CuSiO3 in Pmma / r2SCAN+rVV10 / density: 4.14 g/cm³ / energy above competing phases: 56 meV/atom / cohesive energy: 5.60 eV/atom
tetragonal scheelite BiVO4 / r2SCAN+U / density: 7.05 g/cm³ / energy above competing phases: -58 meV/atom [observed: BiVO4 (pucherite, Pbcn): density 6.63 g/cm³ (calculated from unit cell, X-ray)]
thallium mercury titanium selenide Tl2HgTiSe4 in P2/m, #10 / r2SCAN+rVV10 / theoretical band gap: 0.00 eV
magnesium nickel titanium oxide MgNiTi2O6 in R3, #146 / r2SCAN+U / shear modulus: 94 GPa / Young's modulus: 242 GPa
Zr4Ir6Ge7 in Im-3m / GGA-PBE / density: 11.52 g/cm³ / energy above competing phases: 185 meV/atom / cohesive energy: 6.12 eV/atom / states at Fermi level: 0.60 per eV per atom
Sc4Ru7SiAs5 in Amm2 / r²SCAN / bulk modulus: 184 GPa
actinium manganese germanide AcMnGe in P4/nmm, #129 / r2SCAN with spin-orbit coupling in second variation / orbital moment of the most magnetic atom in r2SCAN: -0.009 μB
manganese chromium sulfide MnCr4S8 in F-43m, #216 / r²SCAN / largest atomic moment: 3.87 μB / magnetisation: 0.72 T / size of the spin polarisation at Fermi level: 100 % / lead of parallel spins over the best other order: 62 meV per magnetic atom
KFeF4 in Cmc21 / HSE / theoretical least direct gap: 5.16 eV
gallium chromium fluoride GaCrF6 in R-3, #148 / GGA-PBE / density: 3.91 g/cm³ / energy above competing phases: 5 meV/atom / cohesive energy: 4.33 eV/atom
TaV2Al3Si3 in C2 / GGA-PBE / magnetic moment: 0.00 μB/atom
mu-phase Ta7Ni6 / r²SCAN / formation energy: -0.27 eV/atom
CsYFe2O8 in P-3m1 / r2SCAN+U / formation energy: -1.52 eV/atom
sodium nickel cobalt fluoride NaNiCoF6 in Cm, #8 / r2SCAN+U / density: 3.82 g/cm³ / energy above competing phases: 40 meV/atom
europium palladium gold phosphide EuPd2AuP in P4/nmm, #129 / r²SCAN / magnetic moment: 1.39 μB/atom
ZnSi4C3N2 in Cmc2_1, #36 / r²SCAN / shear modulus: 159 GPa / Young's modulus: 385 GPa
silver magnesium sulfide Ag2Mg3S4 in I222, #23 / GGA-PBE / volume: 23.6 Å³/atom
actinium iridium boride AcIr4B4 in P4_2/n, #86 / r²SCAN / density: 14.28 g/cm³ / energy above competing phases: -2 meV/atom / cohesive energy: 6.89 eV/atom / states at Fermi level: 0.27 per eV per atom
fcc ScH2 / r²SCAN / magnetic moment: 0.00 μB/atom
Mg5Mn2O8 in Immm / r2SCAN+U / volume: 10.1 Å³/atom
intermetallic Y5Pd4 in P-1, #2 / r²SCAN / magnetic moment: 0.00 μB/atom
intermetallic Sm2ReOs3 in P6_3/mmc, #194 / GGA-PBE / bulk modulus: 200 GPa
ZnMn2Te4 in I-4 / r²SCAN / largest atomic moment: 4.14 μB / magnetisation: 0.43 T / size of the spin polarisation at Fermi level: 100 % / lead of parallel spins over the best other order: 96 meV per magnetic atom
KFe2SbO5 in C2/c, #15 / r2SCAN+U / volume: 15.2 Å³/atom